First-principles data

BiY6S4 (No. 63); HSE06; calculated Eg 0.00 eV
Zn3Au2Y2 (No. 12); r2SCAN; C11 136 GPa; C12 83.9 GPa; C13 69.6 GPa; C22 148 GPa; C23 69.0 GPa; C33 129 GPa
Cu2RhCoSc4 (No. 166); r2SCAN; shear elastic modulus 46.1 GPa; Young's modulus (Y) 121 GPa; Poisson's ratio 0.31; ρ_calc 5.88 g cm⁻³; bulk modulus (K) 106 GPa; universal elastic anisotropy index 0.09
Ga2FeTi6 (No. 189); r2SCAN; ρλ along the worst axis 23.8 ×10⁻¹⁶ Ω m²; spin polarisation of the current 20 %